* Sc$_4$RhAg$_3$ (space group #123): r²SCAN electronic density of states near the Fermi level (within about 0.2 eV) 0.779 states/eV per atom
* Mo$_2$RhCo (space group #123): HSE electronic density of states near the Fermi level (within about 0.2 eV) 0.391 states/eV per atom, mean carrier speed at the Fermi energy 8.607 10⁵ m/s
* YGe$_3$ (space group #63): HSE12s electronic density of states near the Fermi level (within about 0.2 eV) 0.301 states/eV per atom
* Mg5Pd4Pt (space group P4/mmm): GGA-PBEsol (remark: doubtful) electronic density of states near the Fermi level (within about 0.2 eV) 0.255 states/eV per atom